First-principles data

Q: What does transition-state theory on ωB97M-V//r2SCAN+rVV10 give for the reaction O-[C3H9Si]* + HfCl4 → O-HfCl3* + [C3H9Si]Cl at a full inhibitor layer of (dimethylamino)trimethylsilane (bound by SiMe3(NMe2) + H* → SiC3H9* + C2H7N; 2.5 per nm²) on amorphous Si2N2O functionalized with NH2 at 1.7/nm², OH at 3.4/nm² and NH at 3.4/nm² (10 Pa gas pressure, 1.18 nm² cell) (remark: not checked against measurements; its edge-sharing tetrahedra may be unusually reactive; one patch of a glass that a learned potential made; the slab has a lower form; with estimated vibrations)?
A: The log₁₀ of the net reaction rate per surface site (s⁻¹) at 150 °C, side reactions ignored is -15.7, the log₁₀ of the net reaction rate per surface site (s⁻¹) at 250 °C, side reactions ignored is -13.0 and the log₁₀ of the net reaction rate per surface site (s⁻¹) at 350 °C, side reactions ignored is -11.1.